We ran r²SCAN on TbLu3Fe4Si8(121) (Pm) (no spin) and found that its surface energy per unit area is 1.64 J/m². We ran r2SCAN, against HSE06's band edges on substitutional Ni on the Cu site in Cu2Al4S7 (C2) and found that its E_C − E_D is 2.16 eV, its acceptor level above the VBM is 2.43 eV, its ionisation energy of the defect's deepest level with respect to the closer band edge is 0.98 eV, its acceptor-related emission peak energy is 1.93 eV and its defect capture barrier E_b (classical) is 4.05 eV. When the (100) surface of Sc3RuCl4 (I4/m) is calculated with r2SCAN+rVV10, the surface energy per unit area is 0.14 J/m². When Cd2TeO5 (C2/c) is calculated with r²SCAN, the energy relative to the most stable decomposition products is 13 meV atom⁻¹. When PdPtIn2 (P-3m1) is calculated with r²SCAN, the heat of formation is -0.57 eV/atom. We ran r²SCAN on FrRu2P2 (P4/nmm) and found that its relative area of the {001} form in the equilibrium morphology is 49 %. We ran r2SCAN+rVV10 on half-Heusler TiIrSb (F-43m) and found that its heat of formation is -0.92 eV/atom. When Li8TlPb2BiO12 (P2) is calculated with G₀W₀@r2SCAN (with r2SCAN's spin-orbit coupling added), the calculated direct bandgap E_g,dir (G0W0 with SOC) is 2.21 eV and the calculated difference between the direct and fundamental band gaps (G0W0+SOC) is 0.00 eV.